DFT results

## Ir₁₂CoRu₂ intermetallic (space group No. 87)
BEEF-vdW results
remark: doubtful: it includes the strain energy of another functional's geometry
mixing enthalpy with respect to I4/m Ir₄Co and I4/m Ir₄Ru: 4.949 meV per atom